Computed values

[HSE] polar orthorhombic (Pca2_1) Hf₀.₅Zr₀.₅O₂, Al on 12.5% of cation sites, Ti on 6.25% of cation sites, compensating O vacancies on 3.12% of O sites, stress-free, one quasi-random Hf13Zr13Al4Ti2O62 cell (remark: not checked against measurements; the polar phase is strongly distorted; a more distorted form of the stress-free polar phase is lower): theoretical band gap (counting any defect levels) = 4.69 eV
[rev-vdW-DF2] heterostructure of monolayer WS₂ on polar monolayer CuBiP₂S₆, 2×2 on 1×1 cells, the polar layer strained to fit, the polar layer's dipole towards WS2, which lies on its side with the Cu (remark: not checked against measurements): theoretical band gap = 1.71 eV